Relaxed structures from a DFT study of the Ga vacancy at the perfect basal screw dislocation in GaN (P63mc)

They can include metastable forms and reference structures, such as a clean host or a free molecule. Learned potentials proposed many of the starting structures, and made any amorphous part.

The defect in the dipole's cell (Ga287N288, net moment 1 μB), relaxed in r2SCAN:
575
Lattice="16.6421 -15.5336 1.5917 16.5744 15.5336 -1.592 0 0 12.7345" pbc="T T T"
Ga 10.369 8.065 -0.579
Ga 21.433 8.089 -0.58
N 12.21 7.441 -0.451
N 21.437 10.042 -0.525
Ga 12.216 5.493 -0.413
Ga 17.729 5.518 -0.381
N 17.733 7.465 -0.442
Ga 15.893 8.095 -0.405
N 15.899 10.044 -0.38
Ga 12.215 10.664 -0.43
Ga 17.737 10.685 -0.4
N 15.895 4.868 -0.342
N 17.735 12.635 -0.31
Ga 15.897 13.269 -0.258
N 12.199 2.261 -0.201
N 17.713 2.281 -0.226
Ga 15.879 2.92 -0.193
Ga 17.743 0.336 0.038
N 15.921 -0.316 0.094
Ga 12.235 0.317 0.164
N 3.864 2.279 0.225
Ga 29.74 2.915 0.212
N 17.768 -2.894 0.314
Ga 15.926 -2.266 0.28
N 12.241 -2.918 0.373
Ga 21.492 -2.253 0.435
N 10.427 -0.324 0.364
N 26.01 2.238 0.352
Ga 10.409 -2.268 0.513
N 10.399 -5.501 0.621
Ga 7.606 2.905 0.576
N 7.608 4.854 0.637
Ga 26.043 5.491 0.567
Ga 23.316 -4.83 0.77
N 23.314 -2.869 0.848
Ga 24.205 2.898 0.778
N 24.206 4.847 0.822
Ga 24.198 8.088 0.805
Ga 6.7 -4.847 0.898
N 6.69 -2.892 0.944
N 27.024 -5.526 1.028
Ga 9.438 5.486 0.986
N 9.428 7.438 0.998
N 20.494 7.477 1.028
Ga 20.485 5.537 1.093
Ga 13.133 8.085 1.148
Ga 18.655 8.104 1.143
Ga 20.505 10.682 1.087
Ga 4.856 -2.269 1.167
Ga 27.034 -2.281 1.21
N 9.389 2.246 1.239
N 20.455 2.3 1.225
N 13.142 4.856 1.197
N 18.652 4.884 1.212
Ga 14.976 5.504 1.242
N 14.973 7.454 1.188
N 13.138 10.034 1.165
N 18.663 10.052 1.179
Ga 14.975 10.679 1.218
N 28.87 -2.923 1.285
Ga 6.645 0.353 1.319
Ga 18.625 2.937 1.343
N 14.976 12.629 1.321
Ga 18.662 13.271 1.288
N 4.842 -0.318 1.399
N 27.072 -0.335 1.446
N 14.965 2.271 1.417
Ga 13.131 2.909 1.379
N 32.544 -0.315 1.512
Ga 1.155 0.333 1.509
Ga 28.873 0.32 1.516
Ga 20.467 0.371 1.597
N 15.005 -13.256 1.745
N 18.672 -0.308 1.651
Ga 15.005 0.324 1.677
Ga 18.684 -12.604 1.772
N 13.18 -0.321 1.765
N 28.818 2.271 1.797
N 18.698 -10.653 1.926
Ga 15.009 -10.026 1.922
N 15.009 -2.904 1.89
Ga 13.169 -2.271 1.935
Ga 18.698 -2.257 1.895
Ga 9.441 0.316 1.946
Ga 4.795 2.931 1.856
Ga 26.98 2.912 1.932
N 13.173 -10.67 1.973
Ga 20.533 -10.01 2.019
N 15.004 -8.076 1.99
Ga 13.162 -7.447 2.043
Ga 18.694 -7.426 2.021
N 18.701 -5.473 2.006
Ga 15.006 -4.855 1.983
N 20.543 -2.874 2.034
N 6.589 2.244 2.04
N 20.534 -8.06 2.123
N 13.169 -5.497 2.055
Ga 20.542 -4.833 2.101
N 9.46 -2.904 2.143
N 26.989 4.862 2.122
N 9.461 -8.088 2.193
Ga 9.469 -4.854 2.224
Ga 6.659 5.491 2.22
Ga 24.234 -7.441 2.361
N 24.244 -5.482 2.38
N 23.192 2.345 2.43
Ga 23.272 5.512 2.435
N 23.265 7.464 2.412
N 7.632 -5.491 2.463
Ga 7.639 -2.256 2.527
Ga 24.297 -2.273 2.519
Ga 26.099 -4.884 2.611
N 10.382 4.847 2.612
Ga 10.368 8.07 2.606
Ga 21.429 8.101 2.608
N 21.418 4.916 2.676
N 12.208 7.442 2.73
N 17.735 7.464 2.742
N 21.434 10.051 2.66
N 26.116 -2.955 2.759
N 3.922 -2.899 2.757
N 7.689 -0.314 2.752
Ga 10.371 2.903 2.828
Ga 21.377 2.986 2.772
N 15.898 4.867 2.842
Ga 12.215 5.494 2.767
Ga 17.732 5.515 2.807
Ga 15.895 8.095 2.778
N 15.901 10.044 2.802
Ga 12.211 10.67 2.756
Ga 17.739 10.686 2.784
Ga 29.779 -2.271 2.904
N 24.504 -0.454 2.854
N 17.738 12.635 2.873
Ga 15.902 13.27 2.924
Ga 3.906 0.343 3.041
N 12.197 2.26 2.977
N 17.721 2.281 2.965
Ga 15.887 2.917 2.993
N 2.085 -0.313 3.07
N 29.789 -0.32 3.101
Ga 26.148 0.342 3.1
Ga 31.617 0.327 3.122
Ga 23.063 0.554 3.067
Ga 17.782 0.337 3.246
N 17.76 -13.254 3.339
N 15.945 -0.311 3.286
N 21.394 -0.292 3.261
Ga 12.233 0.315 3.337
Ga 15.928 -12.613 3.351
N 3.861 2.279 3.407
Ga 29.747 2.917 3.395
N 15.935 -10.663 3.502
Ga 17.77 -10.018 3.521
N 12.242 -2.916 3.55
N 17.774 -2.887 3.499
Ga 15.932 -2.262 3.464
N 10.425 -0.324 3.542
N 26.041 2.285 3.53
N 21.461 -10.653 3.611
Ga 12.247 -10.03 3.584
N 12.237 -8.079 3.641
N 17.769 -8.068 3.602
Ga 15.928 -7.437 3.581
N 15.934 -5.486 3.577
Ga 12.241 -4.863 3.65
Ga 17.772 -4.841 3.586
Ga 21.484 -2.243 3.638
Ga 21.463 -7.429 3.733
N 21.472 -5.471 3.718
Ga 10.409 -2.269 3.694
Ga 26.06 5.518 3.746
Ga 10.397 -7.441 3.77
N 10.402 -5.491 3.803
Ga 7.606 2.904 3.759
N 7.608 4.853 3.821
N 23.296 -8.089 3.922
Ga 23.311 -4.843 3.966
Ga 24.222 2.961 3.976
N 24.23 4.911 3.991
Ga 24.201 8.089 3.996
Ga 6.7 -4.847 4.083
N 6.69 -2.892 4.127
N 23.299 -2.878 4.079
N 27.02 -5.517 4.216
Ga 9.441 5.48 4.169
N 9.432 7.429 4.18
N 20.496 7.474 4.214
Ga 4.856 -2.269 4.349
Ga 20.493 5.528 4.288
Ga 13.134 8.084 4.328
Ga 18.658 8.103 4.327
N 13.142 10.033 4.344
Ga 20.505 10.683 4.273
Ga 27.013 -2.27 4.396
N 9.389 2.245 4.422
N 20.466 2.283 4.411
N 13.138 4.858 4.379
N 18.657 4.879 4.398
Ga 14.972 5.505 4.422
N 14.973 7.454 4.369
N 18.664 10.051 4.363
Ga 14.979 10.678 4.4
N 28.854 -2.912 4.476
Ga 6.643 0.352 4.502
Ga 18.647 2.926 4.534
N 14.985 12.626 4.502
Ga 18.663 13.271 4.471
N 4.84 -0.318 4.581
N 14.953 2.271 4.594
Ga 13.123 2.911 4.558
N 27.056 -0.319 4.688
N 32.551 -0.314 4.689
Ga 1.159 0.333 4.689
Ga 28.885 0.324 4.723
Ga 14.98 0.324 4.844
N 15.008 -13.257 4.93
N 13.163 -0.324 4.941
N 18.731 -0.294 4.875
Ga 20.598 0.366 4.911
Ga 18.68 -12.607 4.953
N 28.83 2.274 4.986
Ga 4.794 2.929 5.04
N 18.693 -10.658 5.107
Ga 15.011 -10.026 5.105
N 15.001 -2.909 5.065
Ga 13.164 -2.273 5.115
Ga 18.697 -2.247 5.087
Ga 9.441 0.315 5.127
Ga 26.999 2.93 5.107
N 13.175 -10.667 5.157
Ga 20.53 -10.02 5.199
N 15.005 -8.076 5.172
Ga 13.164 -7.444 5.227
Ga 18.692 -7.432 5.202
N 13.167 -5.496 5.237
N 18.698 -5.481 5.186
Ga 15.003 -4.858 5.163
N 20.531 -2.871 5.227
N 6.588 2.243 5.224
N 20.527 -8.074 5.3
Ga 20.535 -4.834 5.288
N 9.461 -2.904 5.326
N 26.992 4.871 5.31
N 9.471 -8.067 5.375
Ga 9.47 -4.855 5.41
Ga 6.659 5.487 5.406
Ga 24.237 -7.466 5.539
N 23.253 2.321 5.503
N 24.249 -5.516 5.554
Ga 23.28 5.488 5.624
N 23.268 7.451 5.603
N 7.632 -5.488 5.65
Ga 7.639 -2.257 5.71
Ga 26.085 -4.879 5.795
Ga 24.23 -2.305 5.754
N 10.383 4.845 5.797
Ga 10.368 8.068 5.785
Ga 21.434 8.095 5.793
N 21.436 10.048 5.844
N 3.924 -2.898 5.942
N 26.081 -2.926 5.95
N 7.688 -0.314 5.935
Ga 21.478 2.921 5.915
N 21.428 4.889 5.862
N 12.209 7.443 5.913
N 17.733 7.465 5.924
Ga 12.221 10.661 5.936
Ga 10.37 2.901 6.013
N 15.891 4.87 6.024
Ga 12.214 5.494 5.951
Ga 17.726 5.517 5.983
Ga 15.894 8.094 5.961
N 15.902 10.043 5.985
Ga 17.741 10.684 5.968
Ga 29.792 -2.269 6.086
N 17.693 2.28 6.137
N 17.743 12.633 6.056
Ga 15.907 13.269 6.108
Ga 3.907 0.343 6.225
N 12.197 2.259 6.161
Ga 15.867 2.922 6.169
N 2.087 -0.312 6.253
N 29.824 -0.321 6.284
Ga 31.641 0.329 6.304
Ga 26.264 0.378 6.34
Ga 17.697 0.336 6.384
N 17.762 -13.254 6.524
Ga 15.93 -12.612 6.535
N 15.888 -0.321 6.451
Ga 12.231 0.314 6.521
Ga 15.915 -2.271 6.643
N 21.509 -0.293 6.64
N 3.862 2.278 6.592
Ga 29.753 2.921 6.586
N 15.934 -10.663 6.687
Ga 17.77 -10.021 6.704
N 12.241 -2.917 6.734
N 17.751 -2.909 6.67
N 10.423 -0.325 6.726
N 26.073 2.276 6.716
N 21.459 -10.654 6.796
Ga 12.251 -10.026 6.771
N 12.24 -8.077 6.826
N 17.767 -8.071 6.786
Ga 15.925 -7.442 6.766
N 15.925 -5.493 6.76
Ga 12.24 -4.864 6.835
Ga 17.762 -4.857 6.764
Ga 21.451 -2.243 6.845
N 24.661 -0.577 6.802
Ga 21.45 -7.459 6.913
N 21.443 -5.515 6.896
Ga 10.409 -2.27 6.878
Ga 7.606 2.903 6.944
Ga 26.047 5.489 6.939
Ga 10.398 -7.443 6.961
N 10.401 -5.492 6.991
Ga 24.203 2.856 7.031
N 7.608 4.852 7.006
N 23.296 -8.093 7.108
Ga 23.281 -4.926 7.127
N 23.229 -3.01 7.217
N 24.225 4.837 7.187
Ga 24.201 8.083 7.18
Ga 6.701 -4.848 7.268
N 6.69 -2.892 7.312
N 27.023 -5.514 7.389
Ga 9.441 5.48 7.353
Ga 20.492 5.514 7.448
N 9.433 7.431 7.361
N 20.495 7.464 7.396
Ga 4.856 -2.27 7.535
Ga 13.134 8.082 7.513
Ga 18.659 8.098 7.51
N 13.145 10.029 7.528
N 18.665 10.048 7.547
Ga 20.506 10.681 7.456
Ga 27.056 -2.273 7.582
N 9.39 2.245 7.607
N 20.416 2.275 7.569
N 13.138 4.857 7.562
N 18.646 4.889 7.578
Ga 14.971 5.506 7.607
N 14.974 7.454 7.554
Ga 14.981 10.675 7.583
N 28.878 -2.928 7.654
Ga 6.644 0.351 7.686
Ga 13.121 2.91 7.744
Ga 18.61 2.946 7.695
N 14.992 12.622 7.686
Ga 18.665 13.27 7.657
N 4.841 -0.318 7.766
N 14.952 2.27 7.781
N 27.183 -0.336 7.874
N 32.562 -0.315 7.876
Ga 1.167 0.334 7.875
Ga 28.953 0.331 7.921
N 18.529 -0.345 8.028
Ga 14.974 0.321 8.034
Ga 20.268 0.341 7.951
N 15.014 -13.256 8.117
Ga 18.682 -12.607 8.137
N 13.157 -0.325 8.128
N 24.451 -0.543 8.188
N 28.836 2.277 8.178
Ga 4.795 2.929 8.225
N 13.176 -10.666 8.345
N 18.693 -10.658 8.293
Ga 15.012 -10.027 8.292
Ga 15.002 -4.86 8.35
N 14.998 -2.911 8.254
Ga 13.16 -2.274 8.301
Ga 18.653 -2.291 8.267
Ga 9.442 0.315 8.312
Ga 22.766 0.376 8.291
Ga 26.99 2.908 8.313
Ga 20.53 -10.022 8.389
N 15.005 -8.078 8.359
Ga 13.163 -7.447 8.414
Ga 18.686 -7.439 8.389
N 13.165 -5.498 8.424
N 18.682 -5.491 8.373
N 20.489 -2.916 8.409
N 6.589 2.242 8.409
N 20.525 -8.076 8.495
Ga 20.522 -4.859 8.467
N 9.461 -2.906 8.512
N 26.988 4.847 8.505
N 9.466 -8.089 8.562
Ga 9.47 -4.857 8.596
Ga 6.66 5.488 8.592
Ga 24.238 -7.464 8.73
N 24.248 -5.51 8.743
N 23.172 2.229 8.676
N 7.633 -5.494 8.835
Ga 24.237 -2.429 8.794
Ga 23.277 5.47 8.792
N 23.267 7.433 8.784
Ga 7.639 -2.257 8.895
Ga 26.098 -4.892 8.977
N 10.382 4.846 8.982
N 21.42 4.876 9.036
Ga 10.37 8.065 8.97
Ga 21.433 8.089 8.971
N 21.437 10.042 9.027
N 3.925 -2.9 9.126
N 26.092 -2.938 9.115
N 7.689 -0.314 9.119
Ga 21.37 2.938 9.096
Ga 12.215 5.493 9.136
N 12.21 7.441 9.098
N 17.732 7.465 9.109
Ga 15.893 8.095 9.146
Ga 12.22 10.66 9.119
Ga 10.37 2.902 9.198
N 15.89 4.87 9.208
Ga 17.724 5.519 9.169
N 15.902 10.043 9.171
Ga 17.74 10.683 9.151
N 17.742 12.632 9.241
Ga 29.801 -2.274 9.272
N 12.197 2.26 9.348
N 17.697 2.28 9.324
Ga 15.907 13.268 9.294
N 2.089 -0.313 9.441
Ga 3.909 0.343 9.411
Ga 26.127 0.287 9.415
Ga 15.868 2.922 9.356
N 21.41 -0.313 9.54
N 29.855 -0.329 9.48
Ga 31.658 0.329 9.497
Ga 17.679 0.337 9.608
N 17.766 -13.254 9.71
Ga 15.934 -12.611 9.722
N 15.875 -0.321 9.654
Ga 12.23 0.315 9.709
Ga 15.907 -2.271 9.835
N 3.864 2.278 9.777
Ga 29.754 2.92 9.776
N 15.936 -10.662 9.874
Ga 17.771 -10.02 9.891
N 15.923 -5.493 9.948
N 12.24 -2.92 9.921
N 17.743 -2.908 9.874
N 10.424 -0.325 9.912
N 25.994 2.207 9.879
N 21.461 -10.654 9.982
Ga 12.247 -10.035 9.959
N 12.235 -8.085 10.012
N 17.766 -8.071 9.976
Ga 15.925 -7.442 9.952
Ga 12.238 -4.868 10.021
Ga 17.76 -4.857 9.955
Ga 21.46 -2.249 9.973
Ga 10.392 -7.456 10.145
Ga 21.461 -7.442 10.099
N 21.466 -5.489 10.08
Ga 10.408 -2.269 10.063
Ga 7.607 2.904 10.129
Ga 26.028 5.468 10.119
N 10.399 -5.502 10.176
N 7.608 4.853 10.191
N 23.298 -8.092 10.295
Ga 23.3 -4.863 10.316
Ga 24.158 2.805 10.255
N 23.283 -2.892 10.375
N 24.194 4.784 10.358
Ga 24.197 8.08 10.359
Ga 6.7 -4.849 10.451
N 6.691 -2.894 10.497
Ga 9.439 5.484 10.537
N 9.43 7.435 10.546
N 27.025 -5.523 10.573
Ga 20.488 5.522 10.631
N 20.495 7.466 10.576
Ga 20.506 10.679 10.639
Ga 4.857 -2.27 10.719
N 13.139 4.857 10.748
N 14.973 7.454 10.738
Ga 13.133 8.082 10.698
Ga 18.658 8.101 10.693
N 13.141 10.03 10.714
N 18.664 10.049 10.732
N 28.874 -2.928 10.83
Ga 27.042 -2.283 10.76
N 9.391 2.246 10.792
N 20.448 2.294 10.758
N 18.65 4.883 10.76
Ga 14.972 5.505 10.793
Ga 14.977 10.677 10.768
Ga 18.663 13.27 10.841
Ga 6.645 0.352 10.87
Ga 13.123 2.911 10.93
Ga 18.619 2.936 10.883
N 14.982 12.626 10.869
N 4.843 -0.319 10.951
N 27.099 -0.345 10.968
N 14.955 2.272 10.969
N 32.565 -0.317 11.07
Ga 1.168 0.334 11.063
Ga 28.894 0.317 11.064
Ga 20.46 0.362 11.076
N 18.658 -0.311 11.189
Ga 14.973 0.325 11.233
N 15.017 -13.255 11.304
Ga 18.685 -12.605 11.323
N 13.158 -0.325 11.319
N 28.806 2.268 11.348
N 14.997 -2.91 11.445
Ga 18.688 -2.263 11.443
Ga 4.796 2.933 11.409
N 13.177 -10.668 11.531
N 18.697 -10.654 11.478
Ga 15.012 -10.026 11.478
N 15.004 -8.077 11.544
Ga 15.001 -4.859 11.537
Ga 13.16 -2.274 11.488
Ga 9.444 0.317 11.498
Ga 26.954 2.882 11.487
Ga 20.533 -10.014 11.573
Ga 13.16 -7.45 11.598
Ga 18.693 -7.432 11.573
N 13.165 -5.501 11.609
N 18.697 -5.481 11.557
Ga 20.536 -4.839 11.648
N 20.531 -2.882 11.579
N 6.589 2.243 11.592
N 9.456 -8.106 11.746
N 20.532 -8.065 11.678
N 9.462 -2.906 11.696
N 26.974 4.834 11.677
Ga 9.469 -4.857 11.778
Ga 6.661 5.496 11.774
Ga 24.236 -7.446 11.912
N 24.246 -5.488 11.924
N 24.526 -0.436 11.891
N 7.632 -5.497 12.017
Ga 24.303 -2.294 12.011
N 23.171 2.328 11.969
Ga 23.271 5.47 11.975
N 23.268 7.431 11.963
Ga 7.64 -2.256 12.078
Ga 26.101 -4.888 12.162
N 10.382 4.849 12.166
N 21.41 4.903 12.225
N 26.121 -2.959 12.305
N 3.924 -2.902 12.31
N 7.691 -0.314 12.303
Ga 23.043 0.47 12.279
Ga 21.356 2.975 12.309
Ga 10.372 2.904 12.383
Ga 29.787 -2.273 12.451
N 2.089 -0.314 12.627
N 29.806 -0.324 12.644
Ga 3.908 0.344 12.595
Ga 26.113 0.287 12.612
Ga 31.626 0.327 12.672
N 21.396 -0.298 12.759
N 17.767 -13.253 12.894
Ga 15.935 -12.611 12.907
N 15.939 -10.661 13.057
Ga 12.236 -10.04 13.137
Ga 17.773 -10.016 13.075
Ga 15.928 -7.438 13.135
N 15.932 -5.487 13.13
Ga 17.77 -4.846 13.136
N 21.462 -10.65 13.165
N 12.231 -8.088 13.194
N 17.77 -8.066 13.157
Ga 12.238 -4.866 13.204
Ga 10.39 -7.454 13.322
Ga 21.466 -7.426 13.283
N 21.476 -5.47 13.264
N 23.3 -8.083 13.477
